DFT results

amorphous InGaZnO4 of low density (4.75 g/cm³), In atom (bonded to 5 O; 3.54 Å from the defect) at interstitial H (charge -1; as H on metal; nearest metals Ga at 1.5 Å, In at 3.0 Å, Ga at 3.2 Å, Ga at 3.4 Å and Ga at 3.5 Å) | LAK on r2SCAN geometries (remark: such values missed their lab check, which had only other elements; a learned potential made the glass; usually not the lowest form at this charge) | ¹¹⁵In quadrupolar coupling constant C_Q 116 MHz